Computed values

crystal	symmetry	method	ΔH<sub>f</sub> [eV per atom]
ordered Mg<sub>0.4</sub>Zn<sub>0.6</sub>Te	Imm2	r2SCAN	-0.7
Ti<sub>2</sub>CP	P6<sub>3</sub>/mmc	r2SCAN	-1.2